Computed values

Within B3PW91, ordered Hf$_{0.75}$Zr$_{0.25}$O$_{2}$ (P$\bar{4}$2m) (remark: doubtful: it includes the strain energy of another functional's geometry) is found to have a ZrO$_{2}$–HfO$_{2}$ mixing energy (P4/nbm endmembers as reference) of 1.860 meV atom⁻¹.